Simulation summary

solid Nb2(OiPr)8(OMe)2, hypothetical molecular crystal isostructural with the Ta analogue, space group P-1, 1 f.u. per primitive cell by rev-vdW-DF2 -> average Nb–O bond length 1.999 angstrom, mean bridged Nb-Nb distance 3.501 angstrom, closest approach of carbon and hydrogen atoms in different molecules 2.82 angstrom, shortest intermolecular d(H···H) 2.26 angstrom, shortest intermolecular d(C···C) 3.73 angstrom